Simulation summary

| crystal | space group | system | theory | average nearest-neighbor distance [Å] | film thickness (nucleus to nucleus) [Å] | closest atom–atom distance [Å] |
|---|---|---|---|---|---|---|
| rock-salt scandium monobismuthide(001) surface | Fm-3m | 11.9 Å thick film | PBEsol | 2.933 | 9.274 | 2.882 |